r2SCAN+rVV10 predicts that a surface Ta atom (bonded to 5 N, and to As of the adsorbate; 0.6 Å below the adsorbate-free surface's top heavy atom; one of 2 alike) beside reacted AsH3 (split into AsH2 (on Ta) and H (on Ta)) on bare cubic TaN(100), distorted (coverage 0.65 per nm²) (remark: the thin slab distorts; the surface is metastable, as it has a lower form; other products may be lower) has a shortest Ta–N bond of 2.19 Å, a longest Ta–N bond length of 2.36 Å and a surface–adsorbate Ta–As bond length of 2.69 Å. r2SCAN+rVV10 predicts that a Ta atom (in C8H24N4Ta; bonded to 4 N, and to O of the surface) of reacted Ta(NMe2)5 (split into C8H24N4Ta (on O) and C2H6N (on Si)) on dried amorphous SiO2, with strained, exposed Si and 1.4 free OH per nm² (coverage 0.69 per nm²) (remark: one small patch, and a learned potential made the glass; the surface is metastable, as it has a lower form; other products may be lower) has a shortest Ta–N bond of 1.95 Å, a longest Ta–N bond length of 2.04 Å, a Ta(adsorbate)-O(surface) bond distance of 2.04 Å and a height above the topmost non-hydrogen atom of the adsorbate-free surface of 1.2 Å.